First-principles data

Crystal; Symmetry; Case; Functional; Remark; Result
reaction of [Rh(H2O)6]³⁺ with C3H4N2 in water to yield [Rh(C3H4N2)(H2O)5]³⁺ and H2O; -; ligand, in any protonation state: pyrazole; ωB97M-V/SMD//B3LYP-D4 with no outer waters; "this method missed its lab check; the method's mean absolute error on like measurements is 9.3 log units"; "log10 of the binding constant at 25 °C 9.3; standard Gibbs energy of reaction at 25 °C -53.2 kJ/mol"
CoAl; Pm-3m, #221; in compression along [111], other stresses relaxed; r2SCAN; -; "true compressive stress (at 12% compressive strain) 79.2 GPa; true compressive stress (at 14% compressive strain) 100.8 GPa; true compressive stress (at 16% compressive strain) 125.3 GPa"
a-SiOC (9 at.% C, H-free, Si42C10O64 supercell); -; reaction Si-C + HCl → Si-Cl + H-C of one molecule with one Si-C bond, at one 1.88 Å bond picked for a low transition state, with the attacked Si bonded to 2 O and 2 C, and the leaving C to 4 Si at angles of 87°, 109° and 139° to the bond; PBE0-D3(BJ) on r2SCAN+rVV10 geometries; the glass is a bond-switching model; "calculated gap of the cell at Γ (before the molecule comes) 6.84 eV; calculated gap of the cell at Γ (with the molecule beside it, before it reacts) 6.84 eV; calculated gap of the cell at Γ (at the transition state) 5.76 eV; calculated gap of the cell at Γ (in the product) 6.93 eV"
amorphous oxide of Ga and Zn in the atomic ratio 5:1; -; "O atom (bonded to 2 Ga and 1 Zn; 3.44 Å from the defect) at interstitial H (charge -1; as a hydroxyl; nearest metals Zn at 2.5 Å, Ga at 2.5 Å, Ga at 2.6 Å, Ga at 2.6 Å and Ga at 2.8 Å)"; HSE06 on r2SCAN geometries; "such values missed their lab check; a learned potential made the glass; metals trap two of the electrons"; quadrupole coupling C_Q of ¹⁷O 5.60 MHz
Hf0.5Zr0.5O2 (Pca2₁) doped with Sn at 6.25% of the cation sublattice; -; (111) film at -2% biaxial strain, one quasi-random Hf15Zr15Sn2O64 cell, uniform polarization reversal with oxygen crossing the cation planes, through Pbcm; r2SCAN+rVV10; "this method missed its lab check; real films switch at far lower fields"; "intrinsic coercive field from the path's steepest slope (forward) 14.2 MV/cm; intrinsic coercive field from the path's steepest slope (backward) 14.3 MV/cm"
bare Ta(110); -; "Ru atom (in ORu; bonded to O, and to 2 Ta of the surface) of reacted RuO4 (split into ORu (on Ta) and 3 × O (on Ta)), coverage 0.81 per nm²"; r2SCAN on r2SCAN+rVV10 geometries; other products may be lower; "Bader charge of Ru (ground state) -0.24 e; Bader charge of Ru (with the core hole, counting its charge) -0.31 e; adsorbate's gain of Bader electrons with the core hole (which overstates the charge transfer) 1.02"
hydroxylated (101) face of α-cristobalite SiO2 with 4.9 OH nm⁻² present as single silanols; -; band of the torsion of OH bonded to Hf (one mode per cell) at the reacting site before the step Hf-O-H* + Zr(NMe2)4 → Hf-O-Zr(NMe2)3* + HNMe2 (earlier: HfCl4 binds at O-H and loses Cl as HCl, then H2O replaces the grafted group's Cl with OH, releasing HCl (three times)), 1.6 nm² cell; r2SCAN+rVV10; "such values missed their lab check in r2SCAN+rVV10; less sure, as it couples to atoms that were held"; "harmonic wavenumber 429 cm-1; harmonic wavenumber with D in place of H 328 cm-1"
beta-Ga2O3; -; K substituting for Ga, on the Ga site with 4 O neighbours at a mean 1.84 Å, net spin 4 μB at charge +2 and 3 μB at charge +1, in a metastable form at charge +1; HISS; "the same atoms are lower as another defect; the spin is unsure; the host also self-traps holes; such barriers missed their lab check, and real ones can be far lower"; "classical capture barrier from the configuration-coordinate curves (hole capture at charge +1) 0.04 eV; Marcus capture barrier (hole capture at charge +1) 0.04 eV"